First-principles data

At the r²SCAN level, NaZnInTe3 (space group Cc, monoclinic) shows an energy above the convex hull of competing phases of 24 meV/atom. According to r²SCAN, Cu7Sb (space group P4/mmm, tetragonal) has an energy above the convex hull of competing phases of 70 meV/atom and a N(EF) of 0.26 per eV per atom. According to r2SCAN+rVV10, Ta3O7F (space group Pmmn, orthorhombic) has an energy above the convex hull of competing phases of -18 meV/atom. According to r2SCAN+rVV10, TiTa6W (space group R3m) has an energy above the convex hull of competing phases of 30 meV/atom, a cohesive energy (E_coh) of 7.92 eV atom⁻¹ and a N(EF) of 1.19 per eV per atom. According to r²SCAN, SmVO4 (samarium vanadate) (space group P2_1/c, monoclinic) has an energy above the convex hull of competing phases of 50 meV/atom. According to r2SCAN+rVV10, BaZnS2 (space group Cmc2_1, orthorhombic) has an energy above the convex hull of competing phases of 27 meV/atom. According to r2SCAN+D4, LiNb2Se4 (space group P-3m1, trigonal) has an energy above the convex hull of competing phases of 21 meV/atom and a N(EF) of 0.48 per eV per atom. According to r²SCAN, CuGaGeSiAs4 (space group I-4, tetragonal) has an energy above the convex hull of competing phases of -2 meV/atom.